Calculated properties

Crystal & Symmetry & Theory & Remark & E$_f$ [eV atom⁻¹] \\
\hline
monoclinic SnCuLaS$_3$ & P2$_1$/m & SG4 & - & -1.1 \\
cubic InCuPdHf & F-43m & hybrid DFT (HSE06) & doubtful: it includes the strain energy of another functional's geometry & -0.6 \\
tetragonal ZnMoSc$_2$ & P4/mmm & hybrid DFT (HSE06) & doubtful: it includes the strain energy of another functional's geometry & 0.0 \\
rhombohedral OsLaH$_6$ & R-3m & MACE-MPA-0 (machine-learned potential) & doubtful: it relaxed to a cell whose proportions differ from the given one's by over 8% & -0.3 \\
tetragonal Cu$_2$BaAs$_2$ & P4/nmm & DFT (PBEsol) & - & -0.6 \\
Rb4SeTe & R-3m & MACE-MPA-0 (machine-learned potential) & - & -1.0 \\
trigonal OsBaAsO$_6$ & P312 & DFT (PBEsol) & not the ground state; doubtful & -1.7 \\
tetragonal LiAu$_3$Hf$_2$ & P4mm & DFT (LDA) & - & -0.5 \\
orthorhombic Zn$_3$PbS$_2$Se$_2$ & Cmm2 & PBEsol+D3 & - & -0.6 \\
tetragonal Zr$_2$MgGe & P4/mmm & DFT (LDA) & - & -0.4 \\
SnGeMoSiO6 & R3 & DFT (LDA) & doubtful: it includes the strain energy of another functional's geometry & -2.0 \\
CaHfSb2 & R3m & LAK & doubtful: it includes the strain energy of another functional's geometry & -0.7 \\
tetragonal Pt$_4$Nb$_3$Ta$_5$ & I4mm & hybrid DFT (HSE06) & - & -0.5 \\
triclinic YBr$_2$Cl & P1 & r2SCAN+D3(BJ) & - & -2.5 \\
rhombohedral SnGeSb$_2$Se$_5$ & R3m & rVV10 & - & -0.3 \\
tetragonal Sn$_2$YMg & P4/mmm & DFT (PBEsol) & - & -0.6 \\
rhombohedral Cd$_7$S$_4$Te$_3$ & R3m & hybrid DFT (HSE06) & doubtful: it includes the strain energy of another functional's geometry & -0.7 \\
AgCuAl2Se4 & I-42m & PET-OMAD-S (machine-learned potential) & - & -0.6 \\
InGeSbS & P3m1 & PET-OMAD-S+D3(BJ) (machine-learned potential) & - & -0.2 \\
CsRbH4As2 & Pm & DFT (PBEsol) & - & -0.2 \\
triclinic AsTeS$_2$ & P1 & r2SCAN+D3(BJ) & - & -0.1 \\
monoclinic Lu$_4$N$_2$Te$_2$Se & C2/m & r2SCAN+D3(BJ) & - & -1.9 \\
rhombohedral Pd$_3$S$_2$ & R32 & DFT (r2SCAN) & - & -0.3 \\
rhombohedral NbScSr$_2$O$_6$ & R-3 & hybrid DFT (HSE06) & - & -3.2 \\
tetragonal ZnCdYLa & P4mm & hybrid DFT (HSE06) & - & -0.4 \\
trigonal In$_2$La$_3$Ge & P-3m1 & optPBE-vdW & - & -0.6 \\
rhombohedral Al$_2$CaAs$_2$ & R-3m & vdW-DF3-opt2 & doubtful: it includes the strain energy of another functional's geometry & -0.7 \\
Ga2Al4N5P & P3m1 & DFT (r2SCAN) & - & -1.0 \\
TiTe3 & P4/mmm & hybrid DFT (HSE06) & - & -0.3 \\
rhombohedral PbSrNa$_2$Cl$_6$ & R3 & r2SCAN+SOC & - & -2.1 \\
Mg5CdS6 & C2/m & DFT (PBEsol) & - & -1.3 \\
monoclinic Ag$_2$BaSiTe$_3$Se & Cm & DFT (r2SCAN) & - & -0.7 \\